compound & space group & case & theory & median energy of the optical transitions [eV] & energy relative to the unstrained cell [meV/atom] & mean in-plane stress, positive in tension [GPa] \\
\hline
KAlSe2 & I4/mcm & +2.4% biaxial strain in the (001) plane & revTPSS & 6.154 & 4.567 & 1.119 \\